## Si0.5Ge0.5(100), with OH on each dimer's Si and H on its Ge, on alternate sides of the row, etch step (*GeH)(*Si)2Si(OH) + H2O(g) + H2O(g) → (*Si)2Si(OH)2 + *GeH2 + H2O(g) (H2O breaking the Si-Ge dimer bond, with a second H2O as the proton's relay), at the Si that starts bonded to O at 1.66, Si at 2.35, Si at 2.36 and Ge at 2.47 Å, whose 2.47 Å bond breaks, 1.22 nm² cell
r²SCAN+rVV10 results
remark: one random arrangement of the alloy
Si-O distance at the transition state (a bond that the reaction forms): 1.78 Å
O-H distance at the transition state (a bond that the reaction forms): 1.33 Å
Ge-H distance at the transition state (a bond that the reaction forms): 2.53 Å
O···H distance in the TS, shorter of the two bonds that break: 0.98 Å
O···H distance in the TS, longer of the two bonds that break: 1.12 Å
silicon–germanium separation in the transition state for the bond that breaks: 3.59 Å